Computed values

La$_3$YIn$_4$S$_{12}$ (space group Pm) | DFT (r2SCAN) | atomic volume 23 Å³/atom
ordered Ba$_{0.5}$Sr$_{0.5}$MoO$_4$ (space group Pm) | DFT (PBEsol) | atomic volume 16 Å³/atom